Simulation summary

- orthorhombic Al3Ni5 (space group No. 65), V_Ni-V_Al divacancy, with the a axis shorter than b: r²SCAN + transition-state theory with r²SCAN vibrations (remark: this method missed its lab check on diffusion in compounds; a lower path may exist) log10 of the defect diffusion coefficient along the b axis in cm²/s at 300 °C -14.0
- tetragonal HfAl3 (space group No. 139), V_Al, D022 structure: PBEsol + transition-state theory with r²SCAN vibrations (remark: the same calculation in r2SCAN missed its lab check on diffusion in compounds) lg D of the defect itself, ⊥ c, 300 °C, D in cm² s⁻¹ -10.3